Compound	Space group	Method	Result	lab value
zinc silicate	I-42m	rigid-ion Morse (force field)	C44 52.50 GPa; ν_VRH 0.382; longitudinal sound speed in the polycrystalline material 5.928 km/s; polycrystalline transverse sound velocity 2.587 km/s; elastic Debye temperature θ_D 376.6 K	Zn2SiO4 (willemite, R-3): Debye temperature = 815 K (298 K, calorimetric, effective value from room-temperature heat capacity)
Al1 As4 B1 Ga2	R3m	GFN1-xTB (tight binding)	C44 28.35 GPa; ν_VRH 0.315; empirically estimated Vickers hardness 4.819 GPa; longitudinal sound speed in the polycrystalline material 4.960 km/s; polycrystalline transverse sound velocity 2.580 km/s; elastic Debye temperature θ_D 313.3 K	-
K2Ag2SeTe	P-6m2	DFT (PBEsol)	C44 12.32 GPa; ν_VRH 0.271; longitudinal sound speed in the polycrystalline material 3.236 km/s; polycrystalline transverse sound velocity 1.815 km/s; elastic Debye temperature θ_D 196.1 K	-
La-Ti-Pt-Ga compound LaTiPt2Ga	I-4m2	PET-MAD-S 1.6 (machine-learned potential)	C44 30.51 GPa; ν_VRH 0.402; longitudinal sound speed in the polycrystalline material 3.777 km/s; polycrystalline transverse sound velocity 1.528 km/s; elastic Debye temperature θ_D 190.0 K	-
Cd4SSe2Te	R3m	SevenNet-l3i5 (machine-learned potential)	C44 23.65 GPa; ν_VRH 0.339; longitudinal sound speed in the polycrystalline material 3.653 km/s; polycrystalline transverse sound velocity 1.804 km/s; elastic Debye temperature θ_D 208.6 K	-
beryllium cadmium zinc sulfide (BeCdZn2S4)	R3m	MACE-MPA-0 (machine-learned potential)	C44 22.67 GPa; ν_VRH 0.319; longitudinal sound speed in the polycrystalline material 5.152 km/s; polycrystalline transverse sound velocity 2.655 km/s; elastic Debye temperature θ_D 325.4 K	-
La-Zr-Ir compound LaZr2Ir2	I4/mmm	PET-MAD-S 1.6 (machine-learned potential)	C44 4.35 GPa; ν_VRH 0.422; longitudinal sound speed in the polycrystalline material 3.687 km/s; polycrystalline transverse sound velocity 1.356 km/s; elastic Debye temperature θ_D 161.7 K	-
indium aluminum antimonide (In4AlSb5)	I-4m2	DFT (PBEsol)	C44 27.67 GPa; ν_VRH 0.290; empirically estimated Vickers hardness 3.250 GPa; longitudinal sound speed in the polycrystalline material 3.666 km/s; polycrystalline transverse sound velocity 1.993 km/s; elastic Debye temperature θ_D 205.2 K	-
V5Fe	P4/mmm	MACE-MPA-0 (machine-learned potential)	C44 63.68 GPa; ν_VRH 0.346; longitudinal sound speed in the polycrystalline material 6.647 km/s; polycrystalline transverse sound velocity 3.226 km/s; elastic Debye temperature θ_D 460.1 K	-
Ba-Au-Cu compound BaAu2Cu3	P6/mmm	PET-OMat-S (machine-learned potential)	C44 31.65 GPa; ν_VRH 0.337; longitudinal sound speed in the polycrystalline material 3.390 km/s; polycrystalline transverse sound velocity 1.682 km/s; elastic Debye temperature θ_D 208.3 K	-
In-Y-Sc-Al compound InYScAl	F-43m	DFT-LDA	C44 65.94 GPa; ν_VRH 0.337	-
Al1 B1 Te4 Zn1	I-4	SevenNet-0 (machine-learned potential)	C44 16.92 GPa; ν_VRH 0.322; longitudinal sound speed in the polycrystalline material 3.115 km/s; polycrystalline transverse sound velocity 1.596 km/s; elastic Debye temperature θ_D 173.1 K	-